Computed values

Within N12, Sc₅YP₆(010) in C2/m (t_film = 16.9 Å) (remark: doubtful: it includes the strain energy of another functional's geometry) is found to have a surface formation energy of 1.60 J/m².
The (110) surface of CoPtNi3Al3 in P4mm (6.0 Å film) was studied in r2SCAN, where its surface formation energy equals 2.01 J/m².
Within r2SCAN, a (110) film of Ca3Pd2Au (about 7 Å thick, with Ag for the outermost Au) is found to have an electronic DOS in a window of about ±0.2 eV centered on the Fermi energy of 0.313 states/eV per atom.
Within MACE-MPA-0 (machine-learned potential), FeMn₂ in C2/c (remark: without LO-TO splitting) is found to have a highest Γ-point phonon frequency of 231 cm⁻¹.
A neutral vacancy on the niobium sublattice (VNb) in Nb₂Cs₅S₄Br₉ in Immm (relative to the pure elements, supercell of 40 atoms) was studied in PBEsol, where its ΔEf equals 5.73 eV.
Within LDA, a neutral Ti vacancy (site 2 of 2) in Ti4BiN2S in P-6m2 (32-atom cell) is found to have an electronic DOS in a window of about ±0.4 eV centered on the Fermi energy of 0.539 states/eV per atom.
Sn₄Hg₂TeSSe₄ in Cmmm was studied in r²SCAN-L, where its electronic DOS in a window of about ±0.4 eV centered on the Fermi energy equals 0.331 states/eV per atom.
Within BEEF-vdW, a (111) slab of antifluorite potassium hexabromoiridate(IV) (t_film = 11.7 Å) is found to have a vacuum work function of 6.15 eV.
AlAgYLa in P4mm was studied in r2SCAN, where its formation energy per atom equals -0.38 eV atom⁻¹.
Ba3Ga2Si4 in C2/m was studied in HSE06 (remark: doubtful: it includes the strain energy of another functional's geometry), where its formation energy per atom equals -0.45 eV atom⁻¹.
Within HSE06, NiCo₂Fe₃(110) in P4mm (t_film = 5.2 Å) is found to have a theoretical VBM–CBM gap of 0.00 eV.
Within r2SCAN, W substituting for In in orthorhombic InS in Pnnm (1 in 16) (remark: doubtful: it relaxed to a cell whose proportions differ from the given one's by over 8%) is found to have a substitution energy of 2.73 eV.